compound; space group; case; functional; remark; result
reaction Ru(dmpd)2* → Ru(CH3C(CH)CHC(CH2)CH3)(dmpd)* + H* on Ru(0001) precovered with 1.3 dmpd per nm²; -; 1.59 nm² cell, dmpd: 2,4-dimethylpentadienyl; harmonic transition-state theory on optB88-vdW//rev-vdW-DF2; "the same calculation in rev-vdW-DF2 missed its lab check on clean surfaces' barriers; any barrier to entering the layer is left out; may be too fast, as any rise to the separated fragments isn't counted"; log10(reaction probability per collision from the gas) at 300 °C, site blocking by the layer ignored 0.0
zinc-blende ZnTe; -; tellurium monovacancy (V_Te), charge +2, defect conc. 1E20 cm-3, w/o free-carrier scattering; HSE06 (partly with r2SCAN force constants) + T-matrix and Boltzmann transport; "the same calculation in r2SCAN missed its lab check on dopants that give free carriers; the defect's scattering is probably a little low; a lower structure may have been missed; this charge state may not be the stable one"; "phononic thermal conductivity k_ph at 200 K 7.98 W/(m·K); phononic thermal conductivity k_ph at 400 K 5.28 W/(m·K); phononic thermal conductivity k_ph at 600 K 3.97 W/(m·K)"
amorphous In-Ga-Zn oxide (In:Ga:Zn = 3:2:1); -; O atom (bonded to 3 Ga at 1.84 to 1.88 Å), defect-free, quenched sample 6; HSE06 on r2SCAN geometries; "such values missed their lab check; a learned potential made the glass"; C_Q (e²qQ/h) of ¹⁷O 6.41 MHz
trivalent silicon defect bonded to three oxygen atoms near the SiO2/Si(001) interface in model 3; -; 3.6 Å into the amorphous SiO2 from interface 2, total charge 0, reaction: Si-H + NH3 → Si-NH2 + H2; HISS; "one path at one site in one model; an end point may not be fully relaxed; not checked against measurements"; relative energy of the transition structure (zero: neutral passivated defect alone + gaseous NH3) 1.72 eV
gaseous InCl2(dmp); -; name: dichloro(3-dimethylaminopropyl)indium; binary-encounter-Bethe (BEB) theory on Hartree-Fock orbitals with an ωB97M-V threshold; this method missed its lab check; total electron ionization (EI) cross-section maximum 24.2 Å²
bixbyite indium sesquioxide; No. 206; Si–Zn defect pair (SiIn–ZnIn), charge 0, C1 symmetry, local vibrational mode: the 2nd highest of 4 found about its light atoms, mainly a stretch of O-Si; r2SCAN; "its lab check passed, but had no case like this; the structure may be metastable in r2SCAN"; "wave number within the harmonic approximation 770 cm^-1; harmonic LVM frequency ω with ³⁰Si instead of ²⁸Si as the defect Si atom 765 cm^-1; ¹⁸O-labelled mode wavenumber in the harmonic approximation (label replacing one ¹⁶O at 1.69 Å from the Si of the defect) 756 cm^-1"
hexagonal niobium disilicide; No. 180; In diffusion via vacancies, substitutional on the Si site, paired with a Si vacancy, chemical potentials limited by the elemental phases or spontaneous vacancy formation, competing compounds neglected; PBEsol on r2SCAN geometries; "the same calculation in r2SCAN missed its lab check; diffusion in real samples may be far faster"; "Q with thermal equilibrium vacancies (Nb-rich limit) 2.48 eV; Q with thermal equilibrium vacancies (Si-rich limit) 3.46 eV"
cubic yttrium(III) oxide; -; Cl atom occupying an O lattice site (ClO), charge -1, spin 1, about C1 symmetry, nucleus: Y with 5 O at 2.18 to 2.45 Å and 1 Cl at 2.66 Å, with the most spin; r2SCAN on HSE06 geometries; -; spin density integrated over the atom's Voronoi cell 0.267 electrons